Computed values

[r²SCAN] LaRu4P12 (space group Im-3): cohesive energy = 4.88 eV per atom